Simulation summary

Compound; Symmetry; System; Functional; Remark; Energy of substitution [eV]
Ba3SiCl2; Immm; chlorine-site tellurium (Te_Cl), 1 in 10; r2SCAN+D3(BJ)+SOC; doubtful: it includes the strain energy of another functional's geometry; 1.06